r2SCAN-D4//PBE0-D3(BJ) gives the gas-phase reaction [ZnClI]2 → 2 ZnClI (remark: not checked against measurements) a dissociation enthalpy at 298 K of 93.9 kJ/mol.